Computed values

crystal	symmetry	theory	result
TlCuTcBr6	P312, No. 149	r2SCAN+rVV10	hole effective mass mh* in the (001) plane 3.0 m_0; m*h,∥c 2.1 m_0
Tl2SrBe2F8	C2	r2SCAN+rVV10	energy separation between the two highest valence bands 0.21 eV
Mg6Cu16Si7-type Hf6Ni16Ge7	-	r2SCAN	Im ε_inter at ħω = 3 eV 13; Im ε_inter at ħω = 5 eV 8.4
C15H17Cl2NO	Cc, No. 9	HSE06	calculated band gap Eg 4.53 eV